{"formula": "LaCuIrGe2 (lanthanum copper iridium germanide)", "sg": "I-4m2", "case": "(1 0 0)-oriented surface, 8.3 Å slab", "xc": "BEEF-vdW", "electronic density of states near the Fermi level (within about 0.2 eV) [states/eV per atom]": 0.625}
{"formula": "Ta2NiGe (tantalum nickel germanide)", "sg": "P21/m", "case": "(0 0 1)-oriented surface, 13.1 Å slab", "xc": "r²SCAN", "electronic density of states near the Fermi level (within about 0.2 eV) [states/eV per atom]": 0.680}
{"formula": "(1 0 0)-oriented intermetallic WRu3 surface", "sg": "I4/mmm", "case": "7.6 Å slab", "xc": "GGA-PBEsol", "electronic density of states near the Fermi level (within about 0.2 eV) [states/eV per atom]": 1.072}
{"formula": "BaAgCuSb2", "case": "(100) film, about 7 Å thick (on the ordered crystal's own axes), with Au for the outermost Cu", "xc": "HISS", "electronic density of states near the Fermi level (within about 0.2 eV) [states/eV per atom]": 0.306}
{"formula": "(0 1 0)-oriented Sc2CoSiGe surface", "sg": "C2/m", "case": "7.8 Å slab", "xc": "GGA-PBEsol", "electronic density of states near the Fermi level (within about 0.2 eV) [states/eV per atom]": 0.966}
{"formula": "CoPd2", "sg": "Immm", "xc": "BEEF-vdW", "electronic density of states near the Fermi level (within about 0.2 eV) [states/eV per atom]": 1.055, "Fermi velocity averaged over the Fermi surface [10⁵ m/s]": 2.938, "spin polarization ratio near the Fermi energy [%]": -75.96, "shear modulus (VRH average) [GPa]": 65.07, "Young's modulus (Voigt–Reuss–Hill average) [GPa]": 171.5, "largest atomic spin magnetic moment [μ_B]": 2.078}
{"formula": "TaNb2W2Si10 (tantalum niobium tungsten silicide)", "sg": "Fmmm", "case": "(0 1 0)-oriented surface, 8.0 Å slab", "xc": "vdW-DF-cx", "electronic density of states near the Fermi level (within about 0.2 eV) [states/eV per atom]": 0.547}
{"formula": "(1 1 0)-oriented intermetallic Pt3CuAl2 surface", "sg": "P4/mmm", "case": "8.0 Å slab", "xc": "HSE", "electronic density of states near the Fermi level (within about 0.2 eV) [states/eV per atom]": 0.320}
{"formula": "(0 0 1)-oriented Ta2MoGe2Si4 surface", "sg": "C2", "case": "19.8 Å slab", "xc": "HISS+SOC", "electronic density of states near the Fermi level (within about 0.2 eV) [states/eV per atom]": 0.340}
{"formula": "ZrTiTe3 (zirconium titanium telluride)", "sg": "P21/m", "case": "(0 1 0)-oriented surface, 3.8 Å slab", "xc": "GGA-PBEsol", "electronic density of states near the Fermi level (within about 0.2 eV) [states/eV per atom]": 1.002}
{"formula": "(0001)-oriented intermetallic Sc4Ir3 surface", "sg": "R-3m", "case": "14.6 Å slab", "xc": "GGA-PBEsol", "electronic density of states near the Fermi level (within about 0.2 eV) [states/eV per atom]": 0.567}
{"formula": "(1 0 1)-oriented intermetallic Pt5Zn4Ga surface", "sg": "P4/mmm", "case": "5.6 Å slab", "xc": "vdW-DF2", "electronic density of states near the Fermi level (within about 0.2 eV) [states/eV per atom]": 0.302}
{"formula": "Ta2RuN3 (tantalum ruthenium nitride)", "sg": "P-62m", "case": "(10-10)-oriented surface, 4.4 Å slab", "xc": "GGA-PBEsol", "electronic density of states near the Fermi level (within about 0.2 eV) [states/eV per atom]": 0.993}
{"formula": "BaCu2Ga5", "sg": "Immm", "case": "(010) surface, 17.7 Å film", "xc": "HSE", "electronic density of states near the Fermi level (within about 0.2 eV) [states/eV per atom]": 0.269}
{"formula": "(1 1 0)-oriented intermetallic Zr3Zn4In2 surface", "sg": "C2/m", "case": "7.9 Å slab", "xc": "HSE", "electronic density of states near the Fermi level (within about 0.2 eV) [states/eV per atom]": 0.574}
{"formula": "Li2UN2 (lithium uranium nitride)", "sg": "P-3m1", "case": "(11-20)-oriented surface, 5.2 Å slab", "xc": "r2SCAN+SOC", "electronic density of states near the Fermi level (within about 0.2 eV) [states/eV per atom]": 0.352, "largest atomic spin magnetic moment [μ_B]": 1.061, "magnitude of the largest atomic orbital magnetic moment [μ_B]": 0.423}